Simulation summary

We ran DFT (PBEsol) on RbAlP in C2/m (+0.8% uniaxial strain along [010]) and found that its harmonic average of the effective mass of holes over crystal directions is 0.457 m_0, its E_strain is 0.275 meV atom⁻¹ and its tension-positive uniaxial stress is 0.499 GPa. We ran BEEF-vdW on YPd5S in No. 123 and found that its ΔE_f is -0.58 eV/atom. When C4H9NO4Se in No. 7 (at 4.5 gigapascals) is calculated with B3PW91, the theoretical electronic band gap is 5.19 eV. We ran DFT (PBEsol) on W2FePt9 in No. 123 and found that its electronic DOS in a window of about ±0.4 eV centered on the Fermi energy is 1.050 states/eV per atom, its spin polarisation near the Fermi level is -36.13 %, its G_H is 103.0 GPa, its Young's modulus (Voigt–Reuss–Hill average) is 275.7 GPa, its elastic stiffness constant C11 is 385.6 GPa and its elastic stiffness constant C12 is 232.4 GPa.